Computed values

A Pb_Nb center in ferroelectric LiNbO3 was studied in HSE06 (remark: this charge state isn't settled), where its minimum Pb–O interatomic distance in charge state -3 equals 2.29 angstrom and its magnitude of the Pb displacement from its lattice site for defect charge -3 equals 0.13 angstrom.
the gas-phase ligand exchange Ti(N(CH3)2)4 + BCl3 → Ti(N(CH3)2)3Cl + BCl2N(CH3)2 was studied in transition-state theory with Eckart tunneling on PBE0-D3(BJ)//ωB97X-D3(BJ) (remark: not checked against measurements; in ωB97M-V at 300 °C it's limited by collisions, so only an upper bound; overstated, as the saddle lies below the reactants), where its log10 of the high-pressure-limit rate constant (cm³ molecule⁻¹ s⁻¹) at 100 °C equals -9.6, its log10 of the high-pressure-limit rate constant (cm³ molecule⁻¹ s⁻¹) at 200 °C equals -9.5, its log10 of the high-pressure-limit rate constant (cm³ molecule⁻¹ s⁻¹) at 300 °C equals -9.5 and its log10 of the high-pressure-limit rate constant (cm³ molecule⁻¹ s⁻¹) at 400 °C equals -9.5.
Interstitial fluorine (F_i) diffusion in B2 Ti1 (P6/mmm) (highest-D direction, (001) in-plane) was studied in r2SCAN + harmonic transition-state theory (remark: not checked against measurements; most of the impurity would be trapped at vacancies, so a measured diffusivity would be lower), where its log₁₀[D(100 °C)/(m² s⁻¹)] equals -22.6, its log₁₀[D(400 °C)/(m² s⁻¹)] equals -15.4, its log₁₀[D(800 °C)/(m² s⁻¹)] equals -12.0, its apparent activation energy of the diffusion coefficient at 400 °C equals 1.20 eV and its log₁₀[D₀/(m² s⁻¹)] at 400 °C equals -6.3.
Within rev-vdW-DF2, subsurface interstitial F under the W(100) surface (1.2 F atoms/nm², most stable site up to 2.15 Å deep) (remark: this method missed its lab check on pure metals) is found to have an absorption energy E_abs of F referenced to HF(g) − 1/2 H2(g) (negative when exothermic) of 4.60 eV and an energy with respect to surface-adsorbed F of 6.36 eV.
Within r2SCAN+rVV10 on rescaled rev-vdW-DF2 geometries, Mo in place of one Si atom 4.5 Å below the Mo/Si-terminated tetragonal MoSi2(110) surface (remark: the same calculation in rev-vdW-DF2 missed its lab check on pure metals) is found to have a substitution energy of Mo for Si relative to bulk Mo and bulk Si of 3.31 eV.
Within r2SCAN on r2SCAN+rVV10 geometries, an N atom (bonded to 2 C and Sn; one of 2 alike) of intact adsorbed Sn(NMe2)4 on clean Cu(111) (surface coverage 0.67 nm⁻²) (remark: partly dissociated, with a bond stretched by over 18%; at best metastable, as a reacted form is lower) is found to have an initial-state Bader charge of N (no core hole) of -1.27 e, a Bader charge on core-ionised N, counting the hole's positive charge of -1.19 e and a ΔN_Bader of the adsorbate (core-hole state minus ground state, overestimates charge transfer) of 0.64.
Within HSE06, C_Si near the Si4O5N2/Si(001) interface (site with 1 N and 3 O neighbors in amorphous Si4O5N2, 1.5 Å away from interface 2) (remark: one site in one model) is found to have a net magnetic moment (spin only) in charge state 0 of 0.00 Bohr magnetons, a length of the shortest bond formed by the C atom, with O, charge state 0 of 1.372 angstrom and a q_IAO(C), charge state 0 of 0.73 e.
The (C_Al–Ga_Al) defect complex in sapphire (Al2O3) (charge 0, spin 1/2, about C1 symmetry, nucleus: O with 4 Al at 1.84 to 1.97 Å, 2.57 Å from the atom with the most spin) was studied in DD-PBE0 on HSE06 geometries (remark: this charge is never the stable one), where its ¹⁷O Fermi contact term equals -6.62 MHz, its ¹⁷O anisotropic hfi parameter (A∥ − a)/2 equals -2.72 MHz, its ¹⁷O NQCC equals 2.62 MHz and its integrated spin magnetization in the atom's Voronoi volume equals 0.017 electrons.
Within RPBE-D3//r2SCAN+rVV10, O2 adsorbed on graphite(0001) (coverage 0.77 per nm², intact) (remark: not checked against measurements) is found to have an adsorption energy (negative if bound) of -0.10 eV.
Within transition-state theory with Eckart tunneling on r2SCAN-D4//ωB97X-D3(BJ), the gas-phase protolysis Hf(N(CH3)2)3Cp + CH3OH → Hf(N(CH3)2)3(CH3O) + CpH (remark: the same calculation in ωB97M-V missed its lab check on rates; part of the path wasn't followed, so the barrier may be higher) is found to have a log10 of the high-pressure-limit rate constant (cm³ molecule⁻¹ s⁻¹) at 100 °C of -19.1, a log10 of the high-pressure-limit rate constant (cm³ molecule⁻¹ s⁻¹) at 200 °C of -18.3, a log10 of the high-pressure-limit rate constant (cm³ molecule⁻¹ s⁻¹) at 300 °C of -17.7 and a log10 of the high-pressure-limit rate constant (cm³ molecule⁻¹ s⁻¹) at 400 °C of -17.2.
Within rev-vdW-DF2 + harmonic transition-state theory, outward hopping of atomic O at the Ru(10-11) facet (O coverage 1.5 nm⁻², lowest-energy subsurface site (depth ≤ 2.15 Å) → lowest-energy adsorption site) (remark: this method missed its lab check) is found to have a log₁₀ rate constant (s⁻¹) at 200 °C of 12.7, a log₁₀ rate constant (s⁻¹) at 300 °C of 12.8 and a log₁₀ rate constant (s⁻¹) at 400 °C of 12.9.
Y on La's site next to a vacancy of O in hexagonal La2O3 (P-3m1) (charge +1, spin 1/2, on the O site with 6 La at a mean 2.73 Å, about Cs symmetry, nucleus: La with 7 O at 2.35 to 2.78 Å, 6.14 Å from the atom with the most spin, mean of 2 alike) was studied in HSE06 (remark: the isotropic part lacks core polarization), where its isotropic hyperfine constant a_iso of ¹³⁹La equals 12.0 MHz and its b(¹³⁹La) (A∥ = a_iso + 2b) equals 0.20 MHz.